- V4AgGaC2 in P-6m2, (11-20) surface, 7.2 Å film: HSE12 (remark: doubtful: it includes the strain energy of another functional's geometry) surface energy 2.69 J/m2